DFT results

In0.6875Al0.25Ga0.0625Sb–Al0.0625In0.9375Sb heterointerface, pseudomorphic on In0.5625Al0.4375Sb(001) / HSE06+SOC / CBO (Al0.0625In0.9375Sb − In0.6875Al0.25Ga0.0625Sb) -0.162 eV / VBO (In0.6875Al0.25Ga0.0625Sb − Al0.0625In0.9375Sb) -0.142 eV / calculated energy gap of In0.6875Al0.25Ga0.0625Sb 0.537 eV / calculated energy gap of Al0.0625In0.9375Sb 0.232 eV
Si0.96875Sn0.03125/Si0.25Ge0.75 on Si0.25Ge0.75(110) / HSE06+SOC / CBO (Si0.25Ge0.75 − Si0.96875Sn0.03125) 0.429 eV / VBO (Si0.96875Sn0.03125 − Si0.25Ge0.75) -0.374 eV / calculated energy gap of Si0.96875Sn0.03125 0.888 eV / calculated energy gap of Si0.25Ge0.75 0.943 eV
PbTi0.75Sn0.25O3–Na0.5K0.5SbO3 heterointerface, pseudomorphic on Na0.5K0.5SbO3(001) / a dielectric-dependent hybrid+SOC (remark: this method failed a lab check: barrier for electrons) / CBO (Na0.5K0.5SbO3 − PbTi0.75Sn0.25O3) -1.687 eV
Sr0.5Ca0.5HfO3/KNbO3 on Sr0.5Ca0.5HfO3(001) / a dielectric-dependent hybrid+SOC (remark: this method failed a lab check: barrier for electrons) / CBO (KNbO3 − Sr0.5Ca0.5HfO3) -3.056 eV